DFT results

Au3Pd8, film with its surfaces parallel to the (100) planes, about 8 Å thick ({510} on the underlying cubic axes) by DFT-r2SCAN -> density of states within about 0.2 eV of the Fermi level 1.338 states/eV per atom
SrLaAgSTe2 [Cmcm], (010) surface, 14.4 Å film by DFT-PBEsol -> electron affinity 2.66 eV
AlCo2Fe2(0001) surface [R-3m, No. 166], 8.3 Å film by PBEsol+DMFT -> largest lasting moment of a d shell in the paramagnet 2.617 μB, largest instantaneous moment of a d shell 2.787 μB
AlAu2(0 0 1) surface [Pnma, No. 62], 17.7 Å film by PET-OMat-S (machine-learned potential) -> surface energy 0.96 J/m2
Zr2AuC [Cmcm], (100) surface, 8.1 Å film by AM05 -> work function 2.98 eV
NiAuSn4 [P21/c], (001) surface, 13.2 Å film by DFT-HSE06 -> work function 4.44 eV
ordered Mg0.4Cd0.6S [R-3m, No. 166], In_Cd defect (site 2 of 2), 1 in 9 by DFT-r2SCAN -> substitution energy 0.54 eV
Co4Ni8Pt(0 0 1) surface [C2/m, No. 12], 10.2 Å film by DFT-HSE06 (remark: doubtful: it includes the strain energy of another functional's geometry) -> surface energy 1.82 J/m2